DFT results

ilmenite-type manganese metagermanate (R$\bar{3}$)
functional: r2SCAN
density ρ: 5.60 g/cc
decomposition energy (negative if stable): -11 meV per atom
energy of cohesion: 5.02 eV/atom
observed: MnGeO3 (orthopyroxene, Pbca): density 4.777 g/cm³ (calculated from lattice constants, X-ray diffraction)

BiMgZr (P4/nmm)
functional: r2SCAN
density ρ: 7.50 g/cc
decomposition energy (negative if stable): 230 meV per atom
energy of cohesion: 3.44 eV/atom
DOS at E$_{F}$: 0.56 per eV per atom

Mo8Ru56O (P3m1), no spin
functional: r2SCAN
density ρ: 12.03 g/cc
energy of cohesion: 6.18 eV/atom
DOS at E$_{F}$: 0.682 per eV per atom

BaNbO$_{6}$SrZr (P4mm)
functional: PBEsol
density ρ: 6.08 g/cc
decomposition energy (negative if stable): 40 meV per atom
DOS at E$_{F}$: 0.20 per eV per atom

anti-K2NiF4-type Bi$_{2}$Ca$_{4}$O
functional: r2SCAN
density ρ: 5.33 g/cc
decomposition energy (negative if stable): -59 meV per atom
energy of cohesion: 3.98 eV/atom

N$_{4}$Y$_{3}$Zr$_{2}$ (P$\bar{3}$m1)
functional: r2SCAN+rVV10
density ρ: 6.17 g/cc
decomposition energy (negative if stable): 44 meV per atom
energy of cohesion: 6.71 eV/atom
DOS at E$_{F}$: 0.22 per eV per atom

Cu$_{63}$V (Fm$\bar{3}$m)
functional: r2SCAN
density ρ: 9.14 g/cc
decomposition energy (negative if stable): 12 meV per atom
energy of cohesion: 3.89 eV/atom
DOS at E$_{F}$: 0.29 per eV per atom

sarcopside-type nickel phosphate
functional: r2SCAN+U+rVV10
density ρ: 4.44 g/cc
decomposition energy (negative if stable): -24 meV per atom

BiKTe$_{2}$ (R$\bar{3}$m)
functional: r2SCAN
density ρ: 5.61 g/cc
decomposition energy (negative if stable): -55 meV per atom
energy of cohesion: 2.65 eV/atom

ZrCoBi (F-43m)
functional: r2SCAN
density ρ: 10.09 g/cc
decomposition energy (negative if stable): -94 meV per atom
energy of cohesion: 4.65 eV/atom

AlSc$_{2}$Se (Cmcm)
functional: r2SCAN
density ρ: 3.93 g/cc
decomposition energy (negative if stable): 13 meV per atom
energy of cohesion: 4.69 eV/atom
DOS at E$_{F}$: 0.48 per eV per atom

LaRbSe$_{4}$ (P4/nbm)
functional: r2SCAN+rVV10
density ρ: 5.00 g/cc
decomposition energy (negative if stable): 7 meV per atom
energy of cohesion: 4.06 eV/atom

Cu$_{2}$MgSSe$_{3}$Si (Cm)
functional: r2SCAN
density ρ: 4.44 g/cc
decomposition energy (negative if stable): 19 meV per atom
energy of cohesion: 3.78 eV/atom

NpPd$_{2}$Si$_{2}$ (I4/mmm)
functional: r2SCAN
density ρ: 9.65 g/cc
decomposition energy (negative if stable): -67 meV per atom
energy of cohesion: 5.22 eV/atom
DOS at E$_{F}$: 0.56 per eV per atom

GaNi$_{4}$Pt$_{4}$ (I4/mmm)
functional: r2SCAN
density ρ: 15.30 g/cc
decomposition energy (negative if stable): 13 meV per atom
energy of cohesion: 5.17 eV/atom
DOS at E$_{F}$: 0.69 per eV per atom

Ho$_{2}$InNi (P4/mmm)
functional: r2SCAN
density ρ: 9.42 g/cc
decomposition energy (negative if stable): 44 meV per atom
DOS at E$_{F}$: 0.50 per eV per atom

CoO$_{4}$SmSr (I4mm)
functional: r2SCAN+U
density ρ: 7.04 g/cc
decomposition energy (negative if stable): 0 meV per atom

MgHg2Cd2Te5 (Cm)
functional: r2SCAN+rVV10
density ρ: 6.22 g/cc
decomposition energy (negative if stable): 7 meV per atom
energy of cohesion: 2.32 eV/atom

Hf$_{3}$NiO (Cmcm)
functional: r2SCAN
density ρ: 13.14 g/cc
energy of cohesion: 6.68 eV/atom
DOS at E$_{F}$: 0.617 per eV per atom

Fe8RuSe15 (R3)
functional: r2SCAN
density ρ: 7.48 g/cc
decomposition energy (negative if stable): 243 meV per atom
energy of cohesion: 3.54 eV/atom

Ba3AgN (P63/mmc)
functional: r2SCAN
density ρ: 5.10 g/cc
decomposition energy (negative if stable): 57 meV per atom
energy of cohesion: 3.16 eV/atom
DOS at E$_{F}$: 0.70 per eV per atom

C$_{5}$Ca$_{4}$Ni$_{3}$ (C2/m)
functional: r2SCAN
density ρ: 3.54 g/cc
decomposition energy (negative if stable): -23 meV per atom
energy of cohesion: 5.29 eV/atom
DOS at E$_{F}$: 0.20 per eV per atom

Sc$_{5}$Sn (Cmcm)
functional: r2SCAN
density ρ: 4.04 g/cc
decomposition energy (negative if stable): 31 meV per atom
energy of cohesion: 4.21 eV/atom
DOS at E$_{F}$: 0.99 per eV per atom

Mg$_{8}$O$_{16}$V$_{5}$ (P1)
functional: r2SCAN+U
density ρ: 3.98 g/cc
decomposition energy (negative if stable): 44 meV per atom